Simulation summary

Q: What does HSE06 give for CuScTe₂ (P4̄2₁m)?
A: The calculated band gap is 1.00 eV.

Task: estimate the HISS result for W3Mo (Fm-3m).
Answer: calculated band gap 0.00 eV

Q: What does HSE06 give for BrI₅MnRb₂ (I4mm)?
A: The calculated band gap is 0.00 eV.

Task: estimate the SCAN0 result for KO₂Tl (P3̄m1) (with the lattice vectors of KInO₂).
Answer: calculated band gap 3.31 eV

Q: What does GW (G0W0 from PBEsol) give for IO₆PtRb (P312) (with the lattice vectors of KPtO₆I)?
A: The calculated band gap is 3.98 eV.

Task: estimate the HSE06 result for CuGeTi₂ (P4/mmm) (with the lattice vectors of Ti₂CuSn).
Answer: calculated band gap 0.00 eV

Q: What does evGW0@r²SCAN give for RbLiCdS2 (I-4m2)?
A: The calculated band gap is 3.66 eV.

Q: What does HSE06 give for AgKLiTe₄V (I4̄) (with the lattice vectors of KNaLiVTe₄)?
A: The calculated band gap is 0.54 eV.

Q: What does PBEsol give for BrFrI₂K₂ (Cm) (with the lattice vectors of FrRb₂I₂Br)?
A: The calculated band gap is 3.51 eV.

Q: What does HSE06 give for Al₂GaSb₃ (Imm2)?
A: The calculated band gap is 1.41 eV.

Task: estimate the DSH+SOC result for Br₃Pb (C2/m).
Answer: calculated band gap 3.22 eV

Task: estimate the HSEsol result for AsBi₂Sb₅Ti₄ (Amm2).
Answer: calculated band gap 0.00 eV

Q: What does rVV10 give for N₆Zn (P2₁/c) ((100) plane strained biaxially by +1.5%, remaining dimensions unchanged)?
A: The calculated band gap is 3.31 eV.

Q: What does PBEsol give for AuIn (Pnma)?
A: The calculated band gap is 0.00 eV.
In the lab, AuIn (phase not stated) shows a band gap of 0 eV (a metal, no gap).

Task: estimate the MS-PBEl result for AuMoZr₂ (P4/mmm) (+0.75% [100]/[001] shear strain).
Answer: calculated band gap 0.00 eV

Q: What does HSE03 give for As₂Br₂SSe (Pm)?
A: The calculated band gap is 1.54 eV.